First-principles data

Within B3LYP-D4/C-PCM, the first intermediate in the aqueous cleavage of the Si-N bond of Si(OSiH3)3-NHSiH3 (a cluster model of silicon oxynitride) by HF2⁻ with NH4⁺ (3 further explicit waters, etchant at 1 mol/L, its parts already together, associative path; at this point: adduct) is found to have a length of the Si–N bond to the leaving group of 1.745 angstrom, an interatomic distance between Si and F in the new bond of 1.807 angstrom and an angle between the newly formed bond and the leaving-group bond of 88 °.

Within B3LYP-D4/C-PCM, the first intermediate in the aqueous cleavage of the Si-N bond of Si(NH2)F2-N(SiH3)2 (a cluster model of silicon nitride) by OH⁻ with N(CH3)4⁺ (3 further explicit waters, etchant at 1 mol/L, its parts already together, associative path; at this point: adduct) is found to have a length of the Si–N bond to the leaving group of 1.762 angstrom, an interatomic distance between Si and O in the new bond of 1.692 angstrom and an angle between the newly formed bond and the leaving-group bond of 117 °.

the transition state of the second step of aqueous silicon–nitrogen bond cleavage by H₂PO₄⁻ in the silicon nitride model compound Si(NH₂)₂(OH)–NH₂ (3 further explicit waters, etchant at 1 mol/L, associative path; at this point: Si-N breaks) was studied in B3LYP-D4/C-PCM, where its length of the Si–N bond to the leaving group equals 2.732 angstrom and its imaginary frequency magnitude equals 95 cm-1.

Within B3LYP-D4/C-PCM, the first intermediate of silicon nitride wet etching by H₃PO₄ with H₃O⁺, modelled as aqueous cleavage of the Si-N bond of the cluster Si(NH₂)₂(OH)-NH₂ (3 further explicit waters, etchant at 1 mol/L, its parts already together, associative path; at this point: adduct) is found to have a length of the Si–N bond to the leaving group of 1.949 angstrom.

the third intermediate in the aqueous cleavage of the Si-N bond of Si(OSiH3)(NH2)2-NHSiH3 (a cluster model of silicon oxynitride) by H2F3⁻ (3 further explicit waters, etchant at 1 mol/L, associative path; at this point: adduct) was studied in B3LYP-D4/C-PCM, where its length of the Si–N bond to the leaving group equals 1.789 angstrom.

Within B3LYP-D4/C-PCM, the second intermediate for Si-N bond breaking in wet etching of silicon nitride by aqueous HF₂⁻ (cluster model SiF₃-NHSi(NH₂)₃) (3 further explicit waters, etchant at 1 mol/L, associative path; at this point: adduct) is found to have a length of the Si–N bond to the leaving group of 1.854 angstrom.

Within ωB97X-D3(BJ), gas-phase silyl group transfer between SiH₃N(CH₃)₂ and Si₂Cl₆ producing SiH₃SiCl₃ and SiCl₃N(CH₃)₂ is found to have a reacting Si-N bond length in reactant 1 of 1.72 angstrom, a Mayer bond order of the reacting Si-N bond in the first reactant of 1.11, a Hirshfeld atomic charge on silicon in reactant 1 of 0.34 e, a Si–Si distance of the second reactant's reacting bond of 2.31 angstrom, a Mayer bond index of the reacting Si–Si bond of the second reactant of 0.90 and a Si Hirshfeld charge (reaction site, second reactant) of 0.24 e.

the intermediate in the aqueous cleavage of the Si-N bond of Si(NH2)3-NH2 (a cluster model of silicon nitride) by F⁻ (no further explicit waters, etchant at 1 mol/L, associative path; at this point: adduct) was studied in B3LYP-D4/C-PCM, where its length of the Si–N bond to the leaving group equals 1.765 angstrom, its interatomic distance between Si and F in the new bond equals 1.832 angstrom and its angle between the newly formed bond and the leaving-group bond equals 87 °.

Within B3LYP-D4/C-PCM, the second transition state in the aqueous cleavage of the Si-N bond of Si(OSiH3)(NH2)2-NHSiH3 (a cluster model of silicon oxynitride) by H2PO4⁻ (3 further explicit waters, etchant at 1 mol/L, associative path; at this point: H transfer) is found to have a length of the Si–N bond to the leaving group of 1.876 angstrom and an imaginary frequency magnitude of 746 cm-1.

Within B3LYP-D4/C-PCM, the first transition state in the aqueous cleavage of the Si-N bond of Si(NHSiH3)(OH)2-NHSiH3 (a cluster model of silicon nitride) by HF with H3PO4 (3 further explicit waters, etchant at 1 mol/L, its parts already together, associative path; at this point: Si-F forms and H transfer) is found to have a length of the Si–N bond to the leaving group of 1.855 angstrom, an imaginary frequency magnitude of 173 cm-1, a length of the forming Si–F bond of 2.438 angstrom and an angle between the forming bond and the leaving-group bond of 171 °.

the SiF₃-NHCH₃ cluster model of SiCN at the third transition state of silicon–nitrogen bond scission by OH⁻ in water (3 further explicit waters, etchant at 1 mol/L, associative path; at this point: 3 H transfers) was studied in B3LYP-D4/C-PCM, where its length of the Si–N bond to the leaving group equals 1.853 angstrom and its imaginary frequency magnitude equals 893 cm-1.

the third intermediate in the aqueous cleavage of the Si-N bond of Si(NHSiH3)2(NH2)-NHSiH3 (a cluster model of silicon nitride) by HF2⁻ with NH4⁺ (3 further explicit waters, etchant at 1 mol/L, its parts already together, associative path; at this point: adduct) was studied in B3LYP-D4/C-PCM, where its length of the Si–N bond to the leaving group equals 2.019 angstrom, its interatomic distance between Si and F in the new bond equals 1.742 angstrom and its angle between the newly formed bond and the leaving-group bond equals 179 °.